Relaxed structures from a DFT study of P on Sb's site in Al2SbAs (P-4m2)

They can include metastable forms and reference structures, such as a clean host or a free molecule. Learned potentials proposed many of the starting structures, and made any amorphous part.

A periodic cell (Al24As12PSb11), relaxed in r2SCAN+rVV10:
48
Lattice="-4.1789 -8.3578 -5.9181 4.1789 -8.3578 5.9181 -8.3578 4.1789 5.9181" pbc="T T T"
As -2.134 -10.408 -3.014
As -6.248 -6.29 -3.004
As -2.136 -6.296 -3.011
Al -2.099 -12.494 -1.617
Al -6.28 -8.352 -1.606
Al -2.106 -8.355 -1.599
Al -6.288 -4.193 -1.629
Al -2.119 -4.199 -1.627
Sb -4.18 -12.522 0.01
Sb -0.003 -12.548 0.007
Sb -4.197 -8.363 0.021
Sb -0.005 -8.35 0.013
Sb -8.402 -4.179 -0.021
Sb -4.205 -4.172 -0.003
Sb -0.027 -4.15 0.006
Al -0.015 -1.925 1.447
Al -0.019 -14.77 1.45
Al -4.209 -10.452 1.633
Al 0.016 -10.442 1.629
Al -8.364 -6.253 1.595
Al -4.182 -6.26 1.599
Al 0.022 -6.256 1.63
Al -8.365 -2.097 1.592
Al -4.189 -2.076 1.597
As -2.062 -2.052 2.906
As -6.306 -10.469 3.018
As -2.092 -10.438 2.967
As 2.115 -10.407 3.014
As -6.274 -6.258 2.964
As -2.085 -6.256 2.965
As 2.12 -6.282 3.019
As -6.278 -2.083 2.962
Al -6.267 -8.347 4.325
Al -2.06 -8.347 4.329
Al -6.271 -4.169 4.327
Al -2.07 -4.142 4.292
Al -6.294 0.009 4.321
Al -6.445 -12.524 4.461
Al 2.237 -8.345 4.468
Sb -4.163 -8.349 5.928
Sb 0.037 -8.328 5.946
P 4.168 -8.349 5.92
Sb -4.162 -4.158 5.908
Sb -4.191 0.008 5.919
Al -4.182 -6.25 7.517
Al -4.183 -2.076 7.525
Al -0.035 -6.239 7.554
As -2.134 -6.223 8.936

A periodic cell (Al24As12PSb11, charge +2), relaxed in r2SCAN+rVV10:
48
Lattice="-4.1789 -8.3578 -5.9181 4.1789 -8.3578 5.9181 -8.3578 4.1789 5.9181" pbc="T T T"
As -6.384 -6.292 -2.957
Al -6.223 -4.173 -1.705
Al -2.146 -8.552 -1.635
Al -6.294 -8.375 -1.59
Al -2.111 -12.598 -1.539
Al -2.103 -3.59 -1.272
Sb -8.218 -4.289 -0.058
Sb -4.205 -12.517 0.027
Sb -4.204 -8.382 -0.001
Sb -4.228 -4.212 0.002
P -11.853 -4.008 0.634
Al -0.291 -14.584 1.493
Al -0.122 -10.37 1.513
Al -8.315 -2.204 1.478
Al -4.244 -10.446 1.635
Al -8.312 -6.329 1.601
Al -4.147 -6.311 1.605
Al -0.065 -6.192 1.567
Al -4.196 -2.111 1.621
Al 0.11 -1.911 1.662
As -10.633 -2.748 2.395
As -2.059 -2.055 2.915
As -2.12 -10.407 2.954
As -10.387 -6.434 2.986
As -6.235 -6.279 2.964
As -2.084 -6.25 2.983
As -6.31 -2.094 2.963
As -6.313 -10.473 3.051
Al 1.753 -8.279 4.088
Al -6.233 -8.349 4.327
Al -2.071 -8.341 4.337
Al -6.266 -4.188 4.31
Al -2.07 -4.134 4.296
Al -6.257 0.008 4.295
Al -6.284 -12.483 4.536
Sb -8.399 -4.08 5.843
Sb -8.345 -8.323 5.898
Sb -4.169 -4.172 5.886
Sb -4.189 -0.039 5.917
Sb -8.292 0.155 5.944
Sb -4.16 -8.372 5.961
Sb 0.021 -8.323 6.015
Al -4.135 -6.237 7.488
Al -4.149 -2.118 7.507
Al -0.127 -6.184 7.58
As -6.308 -6.175 8.753
As -6.273 -2.038 8.823
As -2.183 -6.186 8.999

A periodic cell (Al48As24PSb23), relaxed in r2SCAN+rVV10:
96
Lattice="0 8.3578 11.8363 8.3578 -12.5367 0 8.3578 12.5367 0" pbc="T T T"
Sb 8.354 -8.416 0.004
Sb 4.169 -4.174 0
Sb 12.532 -4.172 0.002
Sb 8.354 0.007 0.002
P 16.709 0.001 -0.001
Sb 4.169 4.177 0.002
Sb 8.351 4.208 0.008
Sb 12.536 4.178 0.002
Al 8.357 -10.619 1.461
Al 8.356 10.614 1.452
Al 8.356 -6.304 1.589
Al 4.177 -2.081 1.594
Al 8.356 -2.099 1.585
Al 12.535 -2.08 1.596
Al 4.176 2.084 1.597
Al 8.356 2.106 1.6
Al 12.536 2.085 1.598
Al 4.176 6.271 1.59
Al 8.356 6.312 1.596
Al 12.537 6.27 1.591
As 2.055 2.048 2.917
As 14.656 2.048 2.916
As 6.3 10.484 2.907
As 10.411 10.484 2.907
As 6.268 -6.275 2.957
As 10.441 -6.276 2.956
As 6.268 -2.09 2.957
As 10.441 -2.089 2.958
As 6.261 2.098 2.97
As 10.448 2.097 2.97
As 6.264 6.282 2.959
As 10.446 6.282 2.959
Al 6.267 -4.182 4.321
Al 10.44 -4.183 4.32
Al 2.094 -0.009 4.325
Al 6.263 -0.001 4.325
Al 10.441 -0.002 4.327
Al 14.613 -0.009 4.326
Al 2.062 4.151 4.29
Al 6.255 4.195 4.333
Al 10.452 4.194 4.331
Al 14.642 4.151 4.289
Al 6.283 8.39 4.293
Al 10.425 8.391 4.292
Sb 8.353 -4.176 5.921
Sb 4.183 -0.016 5.939
Sb 8.35 -0.002 5.926
Sb 12.52 -0.014 5.938
Sb 4.143 4.186 5.916
Sb 8.353 4.187 5.918
Sb 12.56 4.187 5.916
Sb 16.708 4.18 5.915
Sb 4.184 8.371 5.902
Sb 8.354 8.369 5.914
Sb 12.521 8.373 5.902
Sb 8.352 12.536 5.916
Al 8.357 -6.266 7.515
Al 8.357 -2.09 7.524
Al 4.173 2.092 7.508
Al 8.356 2.094 7.51
Al 12.537 2.093 7.508
Al 4.15 6.291 7.519
Al 8.356 6.277 7.509
Al 12.562 6.292 7.52
Al 4.155 10.426 7.543
Al 12.562 10.426 7.545
Al 8.358 10.451 7.515
Al 8.356 14.625 7.509
As 6.299 -2.125 8.93
As 10.414 -2.126 8.928
As 6.263 2.088 8.875
As 10.445 2.089 8.876
As 2.057 6.308 8.921
As 6.256 6.27 8.872
As 10.452 6.27 8.871
As 14.653 6.31 8.919
As 6.264 10.448 8.883
As 10.449 10.449 8.884
As 6.266 14.628 8.878
As 10.442 14.628 8.879
Al 6.272 -0.002 10.239
Al 10.438 -0.003 10.237
Al 2.08 4.185 10.234
Al 6.259 4.178 10.237
Al 10.446 4.179 10.237
Al 14.623 4.186 10.233
Al 6.245 8.357 10.24
Al 10.466 8.357 10.24
Al 6.263 12.54 10.245
Al 10.444 12.541 10.246
Al 1.923 8.357 10.381
Al 14.785 8.358 10.381
Sb 8.352 4.155 11.832
Sb 4.131 8.361 11.834
Sb 12.575 8.36 11.835
Sb 8.35 16.774 11.832

A periodic cell (Al24As12PSb11), relaxed in HSE06:
48
Lattice="-4.1789 -8.3578 -5.9181 4.1789 -8.3578 5.9181 -8.3578 4.1789 5.9181" pbc="T T T"
As -2.131 -10.41 -3.009
As -6.252 -6.289 -3.002
As -2.133 -6.296 -3.007
Al -2.098 -12.498 -1.611
Al -6.282 -8.351 -1.602
Al -2.105 -8.356 -1.593
Al -6.288 -4.193 -1.622
Al -2.115 -4.198 -1.62
P -0.01 -16.706 0.003
Sb -4.179 -12.521 0.01
Sb -0.003 -12.549 0.007
Sb -4.199 -8.363 0.018
Sb -0.004 -8.348 0.011
Sb -8.402 -4.18 -0.018
Sb -4.204 -4.17 -0.004
Sb -0.023 -4.148 0.003
Al -0.015 -1.929 1.448
Al -0.018 -14.768 1.452
Al -4.207 -10.451 1.628
Al 0.014 -10.44 1.622
Al -8.365 -6.253 1.591
Al -4.183 -6.26 1.592
Al 0.018 -6.254 1.622
Al -8.366 -2.096 1.585
Al -4.19 -2.076 1.593
As -2.065 -2.052 2.911
As -6.305 -10.466 3.017
As -2.092 -10.44 2.968
As 2.113 -10.409 3.012
As -6.273 -6.259 2.964
As -2.086 -6.256 2.965
As 2.117 -6.28 3.014
As -6.28 -2.085 2.962
Al -6.267 -8.346 4.331
Al -2.06 -8.346 4.332
Al -6.27 -4.17 4.331
Al -2.07 -4.145 4.3
Al -6.292 0.008 4.325
Al -6.44 -12.525 4.46
Al 2.236 -8.343 4.467
Sb -4.162 -8.348 5.926
Sb 0.036 -8.332 5.943
Sb -4.165 -4.158 5.911
Sb -4.193 0.009 5.92
Al -4.183 -6.251 7.514
Al -0.034 -6.241 7.544
Al -4.183 -2.075 7.521
As -2.132 -6.226 8.933

A periodic cell (Al24As12PSb11, charge +2), relaxed in HSE06 with forces of up to 0.11 eV/Å left:
48
Lattice="-4.1789 -8.3578 -5.9181 4.1789 -8.3578 5.9181 -8.3578 4.1789 5.9181" pbc="T T T"
As -6.377 -6.297 -2.951
Al -6.224 -4.171 -1.708
Al -2.148 -8.56 -1.637
Al -6.292 -8.381 -1.584
Al -2.11 -12.6 -1.53
Al -2.106 -3.567 -1.247
Sb -8.213 -4.29 -0.058
Sb -4.215 -12.514 0.024
Sb -4.2 -8.381 0.002
Sb -4.241 -4.214 0.011
P -11.84 -4.01 0.636
Al -0.284 -14.583 1.492
Al -0.124 -10.366 1.521
Al -8.31 -2.205 1.466
Al -4.246 -10.445 1.633
Al -8.313 -6.323 1.601
Al -4.146 -6.313 1.609
Al -0.065 -6.207 1.566
Al -4.197 -2.113 1.621
Al 0.113 -1.911 1.669
As -10.626 -2.761 2.381
As -2.061 -2.056 2.912
As -2.127 -10.404 2.953
As -10.385 -6.441 2.986
As -6.236 -6.277 2.96
As -2.082 -6.249 2.984
As -6.312 -2.093 2.959
As -6.312 -10.472 3.052
Al 1.701 -8.274 4.061
Al -6.23 -8.347 4.324
Al -2.072 -8.34 4.337
Al -6.267 -4.186 4.306
Al -2.078 -4.133 4.296
Al -6.254 0.008 4.295
Al -6.271 -12.483 4.535
Sb -8.401 -4.09 5.839
Sb -8.337 -8.316 5.902
Sb -4.173 -4.173 5.886
Sb -4.19 -0.034 5.923
Sb -4.161 -8.371 5.958
Sb 0.003 -8.322 6.024
Sb -8.283 0.151 5.957
Al -4.127 -6.239 7.484
Al -4.143 -2.118 7.502
Al -0.119 -6.18 7.58
As -6.301 -6.177 8.752
As -6.271 -2.03 8.813
As -2.176 -6.188 8.999

A periodic cell (Al24As12PSb11), relaxed in DD-RSH-CAM:
48
Lattice="-4.1789 -8.3578 -5.9181 4.1789 -8.3578 5.9181 -8.3578 4.1789 5.9181" pbc="T T T"
As -2.134 -10.408 -3.013
As -6.249 -6.29 -3.003
As -2.137 -6.296 -3.011
Al -2.098 -12.495 -1.609
Al -6.28 -8.352 -1.597
Al -2.105 -8.355 -1.59
Al -6.287 -4.193 -1.621
Al -2.118 -4.2 -1.619
Sb -4.179 -12.522 0.008
Sb -0.002 -12.547 0.006
Sb -4.197 -8.363 0.019
Sb -0.005 -8.35 0.012
Sb -8.402 -4.179 -0.021
Sb -4.204 -4.172 -0.005
Sb -0.027 -4.15 0.005
Al -0.021 -14.77 1.442
Al -0.016 -1.926 1.439
Al -4.208 -10.452 1.625
Al 0.016 -10.443 1.622
Al -8.365 -6.253 1.589
Al -4.182 -6.259 1.589
Al 0.021 -6.256 1.622
Al -8.366 -2.097 1.584
Al -4.188 -2.076 1.588
As -2.062 -2.051 2.908
As -6.305 -10.469 3.018
As -2.092 -10.438 2.969
As 2.115 -10.406 3.015
As -6.272 -6.258 2.964
As -2.085 -6.256 2.966
As 2.119 -6.282 3.019
As -6.277 -2.083 2.962
Al -6.267 -8.347 4.331
Al -2.06 -8.346 4.338
Al -6.27 -4.169 4.335
Al -2.07 -4.143 4.3
Al -6.295 0.009 4.328
Al -6.444 -12.524 4.469
Al 2.238 -8.344 4.476
Sb -4.165 -8.349 5.928
Sb 0.038 -8.328 5.944
P 4.169 -8.35 5.92
Sb -4.163 -4.158 5.909
Sb -4.193 0.009 5.919
Al -4.183 -6.25 7.511
Al -0.035 -6.239 7.544
Al -4.184 -2.076 7.517
As -2.132 -6.222 8.936

A periodic cell (Al24As12PSb11, charge +2), relaxed in DD-RSH-CAM:
48
Lattice="-4.1789 -8.3578 -5.9181 4.1789 -8.3578 5.9181 -8.3578 4.1789 5.9181" pbc="T T T"
As -6.38 -6.298 -2.951
Al -6.224 -4.171 -1.712
Al -2.149 -8.557 -1.639
Al -6.292 -8.382 -1.585
Al -2.109 -12.602 -1.53
Al -2.106 -3.576 -1.255
Sb -8.212 -4.29 -0.058
Sb -4.215 -12.513 0.025
Sb -4.2 -8.381 0.003
Sb -4.242 -4.217 0.009
P -11.844 -4.008 0.634
Al -0.288 -14.583 1.491
Al -0.124 -10.365 1.521
Al -8.312 -2.204 1.471
Al -4.248 -10.444 1.635
Al -8.315 -6.323 1.602
Al -4.145 -6.314 1.61
Al -0.065 -6.204 1.567
Al -4.198 -2.115 1.621
Al 0.112 -1.907 1.666
As -10.629 -2.759 2.38
As -2.061 -2.055 2.91
As -2.127 -10.403 2.953
As -10.387 -6.442 2.986
As -6.236 -6.276 2.959
As -2.081 -6.249 2.986
As -6.312 -2.094 2.959
As -6.313 -10.473 3.054
Al 1.714 -8.276 4.069
Al -6.228 -8.347 4.322
Al -2.069 -8.34 4.337
Al -6.267 -4.186 4.306
Al -2.077 -4.132 4.294
Al -6.254 0.007 4.293
Al -6.275 -12.482 4.537
Sb -8.401 -4.088 5.838
Sb -8.334 -8.316 5.901
Sb -4.172 -4.173 5.886
Sb -4.191 -0.035 5.923
Sb -4.159 -8.371 5.96
Sb 0.008 -8.321 6.027
Sb -8.282 0.152 5.956
Al -4.127 -6.238 7.486
Al -4.143 -2.119 7.503
Al -0.122 -6.179 7.582
As -6.301 -6.178 8.749
As -6.269 -2.032 8.815
As -2.178 -6.187 9.002
